{"formula": "ordered Hg₀.₇₅Cd₀.₂₅Sb", "sg": "Pc", "xc": "r2SCAN meta-GGA", "formation energy [eV per atom]": 0.00}
{"formula": "RbYbPt₃", "sg": "P-3m1", "xc": "r2SCAN meta-GGA", "formation energy [eV per atom]": -0.68}
{"formula": "CsTlFe₂Se₄", "sg": "Cm", "xc": "r2SCAN+rVV10", "formation energy [eV per atom]": -0.71}
{"formula": "K₂Np₄O₁₃", "sg": "I4/mmm", "xc": "r2SCAN meta-GGA", "formation energy [eV per atom]": -2.81}
{"formula": "CsLaHgTe3", "sg": "Cmcm", "xc": "r2SCAN meta-GGA", "formation energy [eV per atom]": -1.28}
{"formula": "Mg₂PdO₄", "sg": "Imma", "xc": "DFT (PBE)", "formation energy [eV per atom]": -1.73}
{"formula": "ZnIn2P2", "sg": "Cm", "xc": "r2SCAN+rVV10", "formation energy [eV per atom]": -0.14}
{"formula": "Pd₂TlBi", "sg": "P4/nmm", "xc": "DFT (PBE)", "formation energy [eV per atom]": -0.05}
{"formula": "AcTaO4", "sg": "P2/c", "xc": "r2SCAN meta-GGA", "formation energy [eV per atom]": -3.50}
{"formula": "CoFe₂Se₄", "sg": "I-4", "xc": "r2SCAN meta-GGA", "formation energy [eV per atom]": -0.31}
{"formula": "Sr3BrF5", "sg": "Cmcm", "xc": "DFT (PBE)", "formation energy [eV per atom]": -3.58}
{"formula": "Ge₉As₂Te₉", "sg": "Cm", "xc": "DFT (PBEsol)", "formation energy [eV per atom]": -0.06}
{"formula": "hcp Re", "xc": "DFT (PBE)", "formation energy [eV per atom]": 0.00}
{"formula": "KTiBi", "sg": "P4/nmm", "xc": "DFT (PBE)", "formation energy [eV per atom]": -0.18}
{"formula": "RbB₂F₇", "sg": "Cm", "xc": "r2SCAN0", "formation energy [eV per atom]": -3.23}
{"formula": "CsFeO₂", "sg": "Ima2", "xc": "DFT (PBE)", "formation energy [eV per atom]": -1.49}
{"formula": "BaZn₈", "sg": "Fm-3m", "xc": "r2SCAN meta-GGA", "formation energy [eV per atom]": -0.12}
{"formula": "BaAg₂CdSb₂", "sg": "R-3m", "xc": "r2SCAN+rVV10", "formation energy [eV per atom]": -0.51}
{"formula": "CaLa₃C", "sg": "R-3m", "xc": "r2SCAN+rVV10", "formation energy [eV per atom]": -0.11}
{"formula": "MnRhIr", "sg": "I4mm", "xc": "r2SCAN meta-GGA", "formation energy [eV per atom]": -0.27}
{"formula": "LuTaIr₂", "sg": "I4/mmm", "case": "nonmagnetic calculation", "xc": "r2SCAN meta-GGA", "formation energy [eV per atom]": -0.62}
{"formula": "ThNi2", "sg": "P6/mmm", "xc": "r2SCAN meta-GGA", "formation energy [eV per atom]": -0.37}
{"formula": "Ag₃SrNb₃O₁₀", "sg": "Fmm2", "xc": "DFT (PBE)", "formation energy [eV per atom]": -2.04}
{"formula": "VNi₆Be", "sg": "P4/mmm", "xc": "r2SCAN meta-GGA", "formation energy [eV per atom]": -0.21}
{"formula": "HgIBr", "sg": "Pmn2₁", "xc": "r2SCAN+D4", "formation energy [eV per atom]": -0.42}
{"formula": "NaCuCl2", "sg": "R-3m", "xc": "DFT (PBE)", "formation energy [eV per atom]": -1.14}
{"formula": "Mg₃Mo₂B₆", "sg": "Cmmm", "xc": "r2SCAN meta-GGA", "formation energy [eV per atom]": -0.17}
{"formula": "GaCrO₃", "sg": "P2₁/m", "xc": "r2SCAN+U", "formation energy [eV per atom]": -2.26}
{"formula": "MnRhP", "sg": "P4/nmm", "xc": "r2SCAN meta-GGA", "formation energy [eV per atom]": -0.63}
{"formula": "KPdF₃", "sg": "Pnma", "xc": "HSE06 hybrid DFT", "formation energy [eV per atom]": -2.04}
{"formula": "NaCu₂InI₆", "sg": "Pm", "xc": "r2SCAN+rVV10", "formation energy [eV per atom]": -0.58}
{"formula": "L10 MnPt", "xc": "DFT (PBE)", "formation energy [eV per atom]": -0.47}